{"compound": "Ba2IrZnO6", "space_group": "Fm-3m", "system": "at 6 GPa", "method": "HSE", "remark": "not the ground state", "lattice constant a [angstrom]": 7.981, "ρ_calc [g cm⁻³]": 8.209, "avg. NN distance rNN [angstrom]": 2.110, "shortest Ir nearest-neighbour distance [angstrom]": 1.910, "longest Ir–neighbour distance in the first coordination sphere [angstrom]": 1.910, "dilatation ΔV/V [%]": -3.883}
{"compound": "Sr2TaNO3", "space_group": "Cmcm", "method": "r²SCAN", "lattice constant a [angstrom]": 12.50, "unit-cell edge length b [angstrom]": 5.778, "cell parameter along the c axis [angstrom]": 5.718, "ρ_calc [g cm⁻³]": 6.724, "avg. NN distance rNN [angstrom]": 2.140, "shortest Sr nearest-neighbour distance [angstrom]": 2.454}
{"compound": "VS2", "space_group": "R-3m", "method": "r²SCAN+D3(BJ)", "lattice constant a [angstrom]": 3.224, "cell parameter along the c axis [angstrom]": 17.72, "ρ_calc [g cm⁻³]": 3.594, "avg. NN distance rNN [angstrom]": 2.350, "average distance from S to its 3 nearest neighbors [angstrom]": 2.350}
{"compound": "calcium indium oxide (CaIn2O4)", "space_group": "Cmcm", "system": "+0.5% biaxial strain in the (100) plane", "method": "HSE", "lattice constant a [angstrom]": 3.190, "unit-cell edge length b [angstrom]": 10.61, "cell parameter along the c axis [angstrom]": 10.51, "ρ_calc [g cm⁻³]": 6.231, "avg. NN distance rNN [angstrom]": 2.171, "shortest Ca nearest-neighbour distance [angstrom]": 2.293}
{"compound": "Sr3Al2As4", "space_group": "C2/c", "system": "+0.75% biaxial strain in the (100) plane", "method": "r²SCAN", "lattice constant a [angstrom]": 13.48, "unit-cell edge length b [angstrom]": 10.55, "cell parameter along the c axis [angstrom]": 6.903, "ρ_calc [g cm⁻³]": 4.170, "avg. NN distance rNN [angstrom]": 2.688, "shortest As nearest-neighbour distance [angstrom]": 2.473, "experimental value": "unstrained Sr3Al2As4 (monoclinic, C2/c): density = 4.259 g/cm³ (200 K, from X-ray cell)"}
{"compound": "CaPtPb2O6", "space_group": "Cmmm", "system": "+3% uniaxial strain along [100]", "method": "r²SCAN", "lattice constant a [angstrom]": 7.793, "unit-cell edge length b [angstrom]": 10.58, "cell parameter along the c axis [angstrom]": 3.462, "ρ_calc [g cm⁻³]": 8.677, "avg. NN distance rNN [angstrom]": 2.117, "shortest Pt nearest-neighbour distance [angstrom]": 1.999}
{"compound": "BaAgAuF6", "space_group": "C2", "method": "r²SCAN", "lattice constant a [angstrom]": 8.050, "unit-cell edge length b [angstrom]": 5.783, "cell parameter along the c axis [angstrom]": 7.742, "ρ_calc [g cm⁻³]": 5.940, "avg. NN distance rNN [angstrom]": 2.092, "angle between the a and c axes of the conventional cell [deg]": 120.4}
{"compound": "PNO", "space_group": "Cc", "system": "+1.5% biaxial strain in the (001) plane", "method": "r²SCAN", "lattice constant a [angstrom]": 6.647, "unit-cell edge length b [angstrom]": 6.664, "cell parameter along the c axis [angstrom]": 4.617, "ρ_calc [g cm⁻³]": 2.643, "avg. NN distance rNN [angstrom]": 1.568, "shortest N nearest-neighbour distance [angstrom]": 1.553}